[r²SCAN+rVV10] β-Si3N4(0001) covered with NH2 (6.0 nm⁻²) and NH (6.0 nm⁻²), band of the C-H stretch of CH bonded to two C and Hf (5 modes per cell) at the reacting site after the step N-H* + HfCp(NMe2)3 → N-Hf(C5H5)(NMe2)2* + HNMe2, cell area 1.5 nm² (remark: such values missed their lab check in r2SCAN+rVV10; the product may have lower forms): harmonic wavenumber (intensity-weighted mean) = 3228 cm-1, anharmonic wavenumber (Morse estimate) = 3104 cm-1, harmonic wavenumber with D in place of H = 2391 cm-1
[CCSD(T)//ωB97X-D3(BJ)] dissociative electron attachment to gas-phase SFBr yielding SF⁻ + Br (remark: not checked against measurements): thermochemical threshold energy at 0 K = 0.00 eV
[r²SCAN+rVV10] individual Zn atom on a free-standing 1H-WS2 membrane with a single-atom W vacancy, at the relaxed adatom position: Bader charge of Zn = 0.99 e, Hirshfeld moment of Zn = 0.00 μB, net spin moment = 0 μB, shortest Zn-S distance = 2.47 Å, shortest Zn-W distance = 3.21 Å
[PBEsol on rescaled r²SCAN geometries] Rh (Fm-3m), free-standing 0.44 nm thick (111) film, 2 atomic layers (remark: this method missed its lab check on elements' work functions; the relaxation wasn't fully converged): work function = 5.30 eV
[HISS] baddeleyite (zirconium(IV) oxide), Os_Zr center, net spin moment: 3 μB for charge +1, 2 μB for charge 0 (remark: the host also self-traps holes; such values missed their lab check): emission width at 0 K (hole capture at charge 0) = 0.56 eV
[harmonic transition-state theory on optB88-vdW//rev-vdW-DF2] the reaction CH3NCH* → CH3NC* + H* on Sc/Si-terminated ScSi(010) (axes c < a < b) (remark: the same calculation in rev-vdW-DF2 missed its lab check on barriers): log10 of the forward rate constant in s⁻¹ (200 °C) = 6.0, log10 of the forward rate constant in s⁻¹ (300 °C) = 7.2, log10 of the forward rate constant in s⁻¹ (400 °C) = 8.1, log10 of the backward rate constant in s⁻¹ (300 °C, per site at unit coverages) = 5.7
[r²SCAN-D4//ωB97X-D3(BJ)] the gas-phase dissociation Si(NMe2)(OMe)2 → Si(OMe)2 + NMe2 (remark: not checked against measurements): bond dissociation energy at 0 K = 2.00 eV
[DD-r²SCAN] zircon-type hafnium(IV) silicate, Y_Hf center, lowest-energy configuration for each charge state (remark: not checked against measurements): relaxation volume (charge -1, Fermi level at the valence band top) = 9.0 Å³, relaxation volume (charge -1, Fermi level at the conduction band bottom) = 5.1 Å³, slope of the formation energy with tensile biaxial strain in the (001) plane (charge -1, Fermi level at the valence band top) = -189 meV/%, slope of the formation energy with tensile strain under uniaxial stress along [100] (charge -1, Fermi level at the valence band top) = -90 meV/%
[LAK + Boltzmann transport] Pnma Rh2Si(010) with one adsorbed F atom per cell, surface cell area 80 Å² (remark: the same calculation in r2SCAN missed its lab check on pure metals; a wider cell would probably scatter more): diffuseness 1 - p of electron scattering (share of drift momentum lost, 0 if specular) = 0.655, added resistivity times thickness per surface of a thick film (averaged over current directions) = 15.69 μΩ cm nm, added resistivity times thickness per surface of a thick film (current along [100]) = 21.02 μΩ cm nm, added resistivity times thickness per surface of a thick film (current along [001]) = 10.35 μΩ cm nm, diffuse-scattering cross-section per defect = 15.7 Å², rise in resistivity times thickness over the clean surface's, scaled to one defect per nm² = 3.76 μΩ cm nm
[r²SCAN+rVV10 with HSE06 band edges] CdI2-type hafnium(IV) sulfide, Ta_i center, at Δμ(Ta) = 0 eV vs. the element (remark: a lower state may be missing; not converged with the cell's size; not checked against measurements): formation energy with Fermi level at valence band top (charge +4) = -3.98 eV
[LAK on r²SCAN geometries] amorphous indium gallium zinc oxide with an atomic ratio of In:Ga:Zn = 5:1:3, O atom (bonded to 1 In and 2 Zn at 2.02 to 2.20 Å), defect-free quenched configuration #3 (remark: such values missed their lab check; a learned potential made the glass): quadrupole coupling C_Q of ¹⁷O = -2.04 MHz
[ωB97X-D3(BJ)] gaseous Zr(OEt)2⁺, doublet, cation of: diethoxozirconium: Zr-O distance (center to ligand) = 1.846 Å, O-Zr-O angle = 113 degrees
[r²SCAN+rVV10] Ca-substituted Pbca Hf0.5Zr0.5O2 (antipolar orthorhombic), Ca/(all cations) = 3.12%, compensating O vacancy site fraction = 1.56%, polar-phase (001) in-plane lattice, ε∥ = -2%, this phase in its lowest-energy epitaxial orientation, single quasirandom Zr16Hf15CaO63 supercell: effective coordination number of O = 3.4, mean bond length of O = 2.137 Å
[scalar-relativistic LDA] isolated Ar⁰–Tl⁰ atom pair, lowest state found, E(AB) − E(A) − E(B) (remark: not checked against measurements): interaction energy (0.3 Å apart) = 8428.9 eV, interaction energy (0.35 Å apart) = 5683.5 eV, interaction energy (0.4 Å apart) = 3943.8 eV, interaction energy (0.45 Å apart) = 2802.5 eV, interaction energy (0.5 Å apart) = 2043.2 eV, interaction energy (0.6 Å apart) = 1162.5 eV
[RPBE ΔSCF on r²SCAN+rVV10 geometries] bare W(110) surface, O atom (bonded to C, and to 2 W of the surface) of intact adsorbed CO2, surface coverage 0.88 nm⁻² (remark: its lab check passed, but had no case like this; at best metastable, as a reacted form is lower): core-level O 1s binding energy (from the Fermi level, calibrated to one measured line) = 531.35 eV
[PBEsol] Al at the Cu(111)/B1-TaN(111) CSL interface (Ta termination), 0.72 nm² of interface per solute atom, surface cell ratio 13:9, relative rotation 13.9°, residual TaN strain -2.3% / -2.3% (remark: the same calculation in r2SCAN missed its lab check; an idealized interface, with no sites tried inside the TaN; the partner has distorted; the conductor would break within itself first): Rice-Wang change in the work of separation per solute atom (negative if embrittling) (solute on the TaN fracture surface) = 0.46 eV
[r²SCAN ΔSCF on r²SCAN+rVV10 geometries] pristine surface of amorphous InGaZnO4, surface O atom (bonded to Ga, and to Si of the adsorbate; 0.3 Å above the adsorbate-free surface's top heavy atom) beside reacted SiH(NMe2)3 (split into C6H18N3Si (on O and Zn) and H (on Ga)), surface coverage 0.86 nm⁻² (remark: its lab check passed, but had no case like this; one small patch, and a learned potential made the glass; other products may be lower): core-level O 1s binding energy (from the vacuum level of the adsorbate-free surface, calibrated to one measured line) = 536.91 eV, core-level O 1s binding-energy shift (relative to the substrate's own line) = 0.87 eV, initial-state part of the O 1s shift (relative to the substrate's own line) = -0.10 eV, final-state (screening) part of the O 1s shift (relative to the substrate's own line) = 0.97 eV
[transition-state theory on rev-vdW-DF2//r²SCAN+rVV10] pristine Cu(111), reaction Ru(chd)(CO)3 → Ru(chd)(CO)2* + CO* (Ru(chd)(CO)3 = tricarbonyl(1,3-cyclohexadiene)ruthenium), 0.88 nm² slab cell, gas phase at 10 Pa (remark: this method missed its lab check on sticking probabilities; a lower, reacted state exists; the product can fall back, so it assumes a further step that takes 1 s; with estimated vibrations): log10 of the net rate per site in s⁻¹, ignoring competing reactions (150 °C) = 1.0, log10 of the net rate per site in s⁻¹, ignoring competing reactions (250 °C) = -1.6, log10 of the net rate per site in s⁻¹, ignoring competing reactions (350 °C) = -3.4, log10 of the net rate per site in s⁻¹, ignoring competing reactions (450 °C) = -4.6
[r²SCAN+rVV10] polar orthorhombic (Pca21) Hf0.5Zr0.5O2 with Pb on 9.38% of the cation sites and compensating vacancies on 4.69% of the O sites, stress-free, one quasi-random Zr15Hf14Pb3O61 cell: effective coordination number of O = 3.2, mean bond length of O = 2.132 Å
[r²SCAN+rVV10//rev-vdW-DF2] scission of surface-bound SiHN(CH3)2 into surface-bound N(CH3)2 and SiH on the Co/Si termination of CoSi(100) (remark: not checked against measurements; the slab's lower magnetic state isn't used): reaction energy (each species adsorbed separately) = 0.33 eV
[r²SCAN+rVV10] isolated Mo adatom on Ta(110) whose top layer contains Pb at a fraction of 1/4 (remark: the added element's arrangement is assumed): distance to the nearest Ta atom (at the easiest hop's saddle) = 2.27 Å, height above the clean surface's outermost atom (at the easiest hop's saddle) = 0.97 Å, Bader charge (at the easiest hop's saddle) = -0.18 e, magnitude of its Hirshfeld spin moment (at the easiest hop's saddle) = 0.24 μB
[r²SCAN on r²SCAN+rVV10 geometries] hydrogenated amorphous silicon carbide (SiC:H) with 42% H (modelled as Si40C44H60), one CH4 molecule (remark: not checked against measurements; the glass is a bond-switching model; in some cells a lower path may be missing): barrier to permeation (highest point of the easiest path through the glass, relative to the free gas, median over 5 cells) = 2.81 eV, barrier to diffusion (highest point of the easiest path through the glass, relative to the lowest site, median over 5 cells) = 2.34 eV
[HSE06 ΔSCF] HfO2/GaAs(110) interface, mean line of the regular Hf atoms inside the amorphous HfO2 in a stack (remark: one small model of the interface): difference of the Hf 4f binding energy from that of gaseous HfF4 (the solid's counted from the valence band maximum of GaAs, and the gas's from the vacuum level) = -8.44 eV
[PBEsol ΔSCF on HSE06 geometries] orthorhombic Hf0.5Zr0.5O2(100) on amorphous SiO2, Si atom (bonded to 3 O at 1.64 to 1.73 Å and 1 Hf at 2.83 Å; 1.3 Å from the defect's centre; 0.4 Å into the amorphous SiO2 from the interface) at an O vacancy (charge -1; spin moment 1 μB; 0.3 Å into the orthorhombic Hf0.5Zr0.5O2 from the interface) in a stack (remark: atoms' shifts narrowly missed their lab check; one small model of the interface; the alloy is an ordered stand-in; the mean of any spin-split line; the frozen core made Si's shifts 12% too large in test molecules): core-level Si 2p binding-energy shift (relative to the mean line inside the amorphous SiO2 without the defect) = -2.28 eV
[HSE06-D3(BJ)//r²SCAN+rVV10 with a CCSD(T) cluster correction] α-cristobalite SiO2(101) with a single-silanol density of 4.9 nm⁻², reaction O-H* + Si2Cl6 → O-SiCl3* + SiHCl3 (first ligand exchange; SiCl3 = trichlorosilyl), 1.63 nm² supercell (remark: not checked against measurements): adsorption energy before reaction (negative if bound) = -0.67 eV, reaction energy (from the separated reactants to the separated products) = -1.58 eV, reaction energy (from the separated reactants to the adsorbed products, before desorption) = -1.95 eV, desorption energy of the gaseous product = 0.36 eV
[PBE0-D3(BJ)//ωB97X-D3(BJ)] gas-phase dissociative ionization e⁻ + InCl2(OEt) → InCl(OEt) + Cl⁺ + 2 e⁻ (remark: not checked against measurements): thermochemical threshold energy at 0 K = 16.60 eV
[transition-state theory on rev-vdW-DF2//r²SCAN+rVV10] clean TiN(100) surface, reaction [C4H9S]* + SiH2I2 → I* + [C4H9S]SiH2I at a full inhibitor layer of butanethiol (bound by BuSH → C4H9S* + ½ H2; 5.6 per nm²), 1.78 nm² slab cell, gas phase at 10 Pa (remark: not checked against measurements; a higher saddle may lie on the way; an unconfirmed saddle; other bonds change too; the reference layer relaxed to a lower form; with estimated vibrations): log10 of the net rate per site in s⁻¹, ignoring competing reactions (250 °C) = -16.8, log10 of the net rate per site in s⁻¹, ignoring competing reactions (400 °C) = -13.0, log10 of the net rate per site in s⁻¹, ignoring competing reactions (550 °C) = -10.5
[binary-encounter-Bethe (BEB) theory on Hartree-Fock orbitals with an ωB97M-V threshold] gaseous TeBr2, name: tellurium dibromide (remark: not checked against measurements): total electron-impact ionization cross section at 10 eV = 0.391 Å², total electron-impact ionization cross section at 12 eV = 1.08 Å², total electron-impact ionization cross section at 15 eV = 3.29 Å², total electron-impact ionization cross section at 20 eV = 6.67 Å², total electron-impact ionization cross section at 30 eV = 10.4 Å², total electron-impact ionization cross section at 50 eV = 12.8 Å²
[r²SCAN+rVV10] bare Ru(0001), bis(ethylcyclopentadienyl)ruthenium adsorbed on a full inhibitor layer of hexafluoroacetylacetone (enol) (bound by Hhfac → C5HO2F6* + ½ H2; 2.5 per nm²), less one molecule per cell,, 1.57 nm² cell: shortest distance from the molecule's C to the surface's Ru = 2.51 Å, height of the precursor's Ru above the undisturbed layer's top heavy atom = 0.4 Å, net Bader charge of the adsorbed molecule = 0.45 e
[r²SCAN+rVV10//rev-vdW-DF2] adlayer of iPr-amd on Ni-terminated δ-Ni2Si(100) (axes b < a < c), 1.57 nm² cell, iPr-amd: N,N'-diisopropylacetamidinate (remark: not checked against measurements): mean formation energy per adsorbate (0.6 per nm², against CH4(g), NH3(g) and H2(g)) = 5.69 eV, mean formation energy per adsorbate (1.3 per nm², against CH4(g), NH3(g) and H2(g)) = 5.71 eV, mean formation energy per adsorbate (1.9 per nm², against CH4(g), NH3(g) and H2(g)) = 6.05 eV
[PBE0-D3(BJ)//ωB97X-D3(BJ)] reactant complex (RC) for the insertion reaction SiCl(CH3)3 + SiH2 → CH3Si(CH3)2SiH2Cl in the gas phase, spin singlet (remark: not checked against measurements): enthalpy at 298 K relative to the separated reactants = -55.7 kJ/mol
[detailed balance with unit sticking on r²SCAN+rVV10//rev-vdW-DF2] cyclo[CH(SiCl3)CHCHCHCH] adsorbed on Si-terminated ZrSi2(021) (axes c < a < b) (remark: the same calculation in rev-vdW-DF2 missed its lab check on binding energies): log10 of the desorption rate constant in s⁻¹ (200 °C) = 1.8, log10 of the desorption rate constant in s⁻¹ (300 °C) = 4.8, log10 of the desorption rate constant in s⁻¹ (400 °C) = 6.9